Calculated properties

rev-vdW-DF2 run on bare Rh(111), ordered monolayer of the carboxylic acid C12H22O2 (R-COOH → RCOO* + ½ H2, R = undec-10-enyl), 4.6 molecules per nm², 2 per cell finished: number of tail bonds in the gauche conformation = 0 per cell, average number of molecule–surface bonds = 2 per molecule, average O(molecule)–Rh(surface) bond distance = 2.08 Å
rev-vdW-DF2 run on clean Au(111) single-crystal surface, ordered monolayer of the carboxylic acid C13H23F3O2 (R-COOH → RCOO* + ½ H2, R = 12,12,12-trifluorododecyl), grafting density 4.58 molecules/nm², 1 per simulation cell (remark: without the herringbone reconstruction) finished: number of tail bonds in the gauche conformation = 0 per cell, average number of molecule–surface bonds = 2 per molecule, average O(molecule)–Au(surface) bond distance = 2.24 Å
rev-vdW-DF2 run on bare Ag(111), ordered monolayer of the amine C8H19N (R-NH2 → RNH2*, R = octyl), 3.97 molecules per nm², 2 per cell (remark: not every molecule is bonded to the surface) finished: number of tail bonds in the gauche conformation = 0 per cell, average number of molecule–surface bonds = 0.5 per molecule, length of the bond between the molecule's nitrogen atom and the surface silver atom = 2.39 Å